α-alumina, nitrogen–zirconium complex (N_{O}–Zr_{Al}), charge -1, spin 1/2, about C1 symmetry, nucleus: O with 3 Al at 1.81 to 2.04 Å and 1 Zr at 2.22 Å, 2.22 Å from the atom with the most spin by r2SCAN on HSE06 geometries (remark: the sign means little, as η is near 1) => nuclear quadrupole coupling constant of ¹⁷O 2.42 MHz
OH-covered bixbyite In2O3(111), bridging OH site density 3.4 per nm², reaction O-H* + GaMe3 → O-GaMe2* + CH4 (first ligand exchange), 1.78 nm² surface cell by HSE06-D3(BJ)//r2SCAN+rVV10 (remark: not checked against measurements) => precursor-state adsorption energy before reaction (negative = bound) -1.56 eV, reaction energy ΔE, separated reactants → separated products -1.46 eV, reaction energy ΔE, separated reactants → separated products, at the most favorable site found -2.19 eV, reaction energy excluding product desorption (separated reactants to adsorbed products) -1.71 eV, product desorption energy 0.25 eV